Simulation summary

the reaction TiCp(NH)Cl3* → TiCp(NH)Cl2* + Cl* on N/Ti-terminated TiN(100) was studied in harmonic transition-state theory on RPBE//rev-vdW-DF2, where its log10 of the forward rate constant in s⁻¹ (200 °C) equals 9.8, its log10 of the forward rate constant in s⁻¹ (300 °C) equals 10.4, its log10 of the forward rate constant in s⁻¹ (400 °C) equals 10.8 and its log10 of the backward rate constant in s⁻¹ (300 °C, per site at unit coverages) equals 6.8.

O-site vacancy in a low-density amorphous InGaZnO<sub>4</sub> model (5.24 g/cm³) was studied in DD-PBE0 (remark: a learned potential made the glass; not checked against measurements), where its standard deviation over samples of the transition level (+2/0, between each charge's most stable site) equals 0.17 eV.

the transition state of the gas-phase reaction Al(CH3CH(CH3)O)(CH3)2 + HOSiH2OSiH2OH → Al(OSiH2OSiH2OH)(CH3CH(CH3)O)(CH3) + CH4 (singlet path, step 2 of 2; path: direct proton transfer from the second OH; second reactant: a molecular model of a pair of neighbouring silanols; surface modeled: silica) was studied in ωB97X-D3(BJ), where its Al-C distance (bond that the reaction breaks) equals 3.52 Å, its Al-C Mayer bond order (bond that the reaction breaks) equals 0.05, its H-O distance (shorter bond that the reaction breaks) equals 1.23 Å, its H-O Mayer bond order (shorter bond that the reaction breaks) equals 0.44, its H-O distance (longer bond that the reaction breaks) equals 3.03 Å and its H-O Mayer bond order (longer bond that the reaction breaks) equals 0.00.

An O atom (bonded to C, and to 3 Mo of the surface) of intact adsorbed hexafluoroacetylacetone (enol) on Mo(110), with half a layer of O in threefold hollows (2×1) (coverage 0.89 per nm²) was studied in r2SCAN on r2SCAN+rVV10 geometries (remark: at best metastable, as a reacted form is lower), where its Bader charge of O (ground state) equals -1.22 e, its Bader charge of O (with the core hole, counting its charge) equals -0.77 e and its adsorbate's gain of Bader electrons with the core hole (which overstates the charge transfer) equals 0.53.

The reaction O-H* + Hf(MeCp)2Me(OMe) → O-Hf(MeCp)2Me* + MeOH (Hf(MeCp)2Me(OMe) = methoxo(methyl)bis(methylcyclopentadienyl)hafnium) at a full inhibitor layer of butylphosphonic acid (bound by BuPO3H2 + OH* → PC4H10O3* + H2O; 3.3 per nm²), less one molecule per cell, on amorphous HfO2 with 6.7 OH per nm² (1.19 nm² cell, gas at 10 Pa) was studied in transition-state theory on ωB97M-V//r2SCAN+rVV10 (remark: not checked against measurements; from a constrained structure, not a true saddle; one patch of a glass that a learned potential made; with estimated vibrations), where its log10 of the rate constant of the reaction from the adsorbed state in s⁻¹ (250 °C) equals 1.2.

A C atom (in C2H7AlN; bonded to 3 H and C) of the adsorbed product of the step N-AlEt2* + NH3 → N-AlEt(NH2)* + C2H6 (earlier: AlEt3 monomer binds at N-H and loses Et as C2H6) on NH<sub>2</sub>/H-terminated AlN(10-10) (one NH<sub>2</sub> on each top-layer Al, one H on each top-layer N) (surface coverage 1.08 nm⁻²) was studied in r2SCAN on r2SCAN+rVV10 geometries (remark: the product may have lower forms), where its Bader charge of C (ground state) equals -0.01 e, its Bader charge of C (with the core hole, counting its charge) equals -1.07 e and its adsorbate's gain of Bader electrons with the core hole (which overstates the charge transfer) equals 0.12.

a single water molecule incorporated molecularly or as two hydroxyl groups in amorphous indium gallium zinc oxide (In:Ga:Zn = 3:1:1) (at a site beside a void where it rests at charge 0 as two hydroxyls, with O bonded to Zn at 2.05 Å, In at 2.10 Å, In at 2.53 Å, and O bonded to In at 2.19 Å, In at 2.22 Å, In at 2.33 Å, Fermi level at the conduction band minimum, against water vapour) was studied in HSE06 (relaxed in HSE06) (remark: a learned potential made the glass; not checked against measurements, and a related check on crystals missed; without dispersion; one site in one model), where its formation energy (charge 0) equals -0.70 eV.

the gas-phase reaction NbMe5 + NH3 → NbMe4(NH2) + CH4 was studied in transition-state theory on ωB97M(2)//PBE0-D3(BJ) (remark: not checked against measurements; the barrier from the reactants' complex may be much higher), where its log10 of the rate per molecule in s⁻¹ under 100 Pa of the co-reactant (200 °C) equals -3.2, its log10 of the rate per molecule in s⁻¹ under 100 Pa of the co-reactant (300 °C) equals -2.3 and its log10 of the rate per molecule in s⁻¹ under 100 Pa of the co-reactant (400 °C) equals -1.6.